{"compound": "solid Ga2Cl4H2", "system": "molecular crystal, space group C2/c, 2 formula units per primitive cell", "method": "r2SCAN-D4//rev-vdW-DF2", "remark": "the same calculation in rev-vdW-DF2 missed its lab check on differences between like compounds; melting and decomposition are ignored; a very soft mode may overstate the entropy and pressure", "base-10 logarithm of the vapor pressure in Pa at -25 °C": -0.9, "base-10 logarithm of the vapor pressure in Pa at 25 °C": 1.9, "base-10 logarithm of the vapor pressure in Pa at 75 °C": 3.8, "subl. temp. (VP = 1 mmHg) [K]": 304}
{"compound": "atomic Al adsorbed on Al-terminated θ-CuAl2(001) precovered with 2.7 dmap per nm²", "system": "1.83 nm² cell, dmap: 1-dimethylamino-2-propoxide", "method": "RPBE//rev-vdW-DF2", "remark": "the same calculation in rev-vdW-DF2 missed its lab check on clean surfaces; the surface itself rearranges; the search may have missed a lower arrangement of the layer; the clean surface's cell may differ in width", "change in adsorption energy relative to the clean surface (positive = weaker binding) [eV]": 0.25}
{"compound": "NH2/NH-terminated β-Si3N4(0001) (6.0 NH2 nm⁻², 6.0 NH nm⁻²)", "system": "band of the N-H stretch of weakly hydrogen-bonded NH bonded to two Si (one mode per cell) at the reacting site after the step N-H* + Si(nPr)Cl3 → N-Si(nPr)Cl2* + HCl, simulation cell of 1.5 nm²", "method": "r2SCAN+rVV10", "remark": "the product may have lower forms", "average interatomic distance in the bonds that stretch [Å]": 1.017, "Cartesian IFC between the bonded atoms in the bond direction [eV/Å²]": 39.6, "d_HB(H···N) [Å]": 2.43}
{"compound": "reaction ScBr* → Sc* + Br* on Al/Sc-terminated Al3Sc(111) precovered with 12.1 N per nm²", "system": "A = 1.16 nm²", "method": "RPBE//rev-vdW-DF2", "remark": "the surface itself rearranges; the layer rearranges into a higher form than its reference, and a lower one may exist; the layer rearranges into a lower form than its reference; an adsorbed state may be short-lived; the layer has a lower arrangement that the search missed; the barrier may be too high, as the path starts above the reactants' lowest state; the saddle has no imaginary mode on a rigid slab; may include a further rebuilding of the surface", "reverse barrier height, E_b,rev, from products at infinite separation on the surface [eV]": 0.94}
{"compound": "gaseous La(SiH3)Cl2", "system": "name: dichloro(silyl)lanthanum", "method": "ωB97M-V//ωB97X-D3(BJ)", "remark": "not checked against measurements", "first vertical ionization energy [eV]": 8.53, "adiabatic ionization energy (AIE) [eV]": 7.71, "vertical electron affinity [eV]": 1.33, "EA (adiabatic) [eV]": 1.51, "vertical detachment energy of the anion [eV]": 1.60}
{"compound": "Hf0.5Zr0.5O2 in the tetragonal P42/nmc structure with Tb replacing 12.5% of the cations, charge-balanced by vacancies on 3.12% of the O sites", "system": "fully relaxed, single Hf14Zr14Tb4O62 SQS", "method": "r2SCAN+rVV10", "remark": "not checked against measurements; the tetragonal cell is distorted, and is tetragonal only on average; nearer to cubic than to tetragonal", "Hill average of the bulk modulus, K_H [GPa]": 219, "Hill average of the shear modulus, μ_H [GPa]": 82}
{"compound": "breakdown of Ti(NH3)F3 already adsorbed on N/Ti-terminated TiN(100) into TiF3* and NH3*", "method": "RPBE//rev-vdW-DF2", "activation barrier relative to the adsorbed reactant [eV]": 0.67}
{"compound": "(11-24) twin boundary of MoP with the WC structure", "method": "LAK + Landauer transport", "remark": "the same calculation in r2SCAN missed its lab check on pure metals' clean boundaries", "ASR (area-specific resistance) [fΩ m²]": 1.50, "mean electron reflectance [%]": 51.6, "Landauer conductance per unit area [×10¹⁵ S/m²]": 0.3445}
{"compound": "gas-phase ligand-exchange reaction WO2Cl2 + Al(CH3)3 → WO2(CH3)Cl + Al(CH3)2Cl", "method": "r2SCAN-D4//ωB97X-D3(BJ)", "remark": "not checked against measurements", "ΔH_rxn at 298 K [kJ mol⁻¹]": -51.2}
{"compound": "cubic RuLu", "space_group": "Pm-3m", "system": "r2SCAN-optimized geometry", "method": "LAK + Boltzmann transport with a constant mean free path", "remark": "the same calculation in r2SCAN missed its lab check", "apparent charge-carrier density from the modulus of the mean Hall constant at 295 K [×10²² cm⁻³]": 6.29, "Hall mobility per nm of mean free path at 295 K [cm² V⁻¹ s⁻¹]": 1.36}
{"compound": "clean C54-TiSi2(001)", "system": "surface Ti atom (bonded to 8 Si, and to O of the adsorbate; 0.1 Å above the adsorbate-free surface's top heavy atom) beside intact adsorbed O2, surface coverage 0.64 nm⁻²", "method": "r2SCAN ΔSCF on r2SCAN+rVV10 geometries", "remark": "its lab check passed, but had no case like this; the thin slab distorts; the surface is metastable, as it has a lower form; at best metastable, as a reacted form is lower", "binding energy offset of the titanium 2p3/2 photoemission peak from the substrate's own peak [eV]": 0.84, "initial-state Ti 2p3/2 chemical shift referenced to the substrate signal [eV]": 1.10, "screening component of the substrate-referenced titanium 2p3/2 binding-energy shift [eV]": -0.26}
{"compound": "amorphous form of InGaZnO4", "system": "O atom (neighbours Ga at 1.97 Å (which has 4 O), Ga at 1.99 Å (4 O), Ga at 2.02 Å (4 O), Zn at 2.20 Å (5 O); 2.43 Å from the defect) at an O vacancy (charge +2; the missing O was bonded to 1 Ga and 2 Zn; nearest metals Zn at 1.9 Å, Ga at 2.1 Å, Zn at 2.6 Å, Zn at 2.8 Å and Zn at 3.3 Å)", "method": "r2SCAN with a full core hole", "remark": "such values missed their lab check; a learned potential made the glass", "E_onset(with defect) − E_onset(without defect) for the same atom's O K-edge absorption [eV]": 0.31, "O K-edge XAS centroid shift vs. the same atom in the defect-free structure [eV]": -0.03}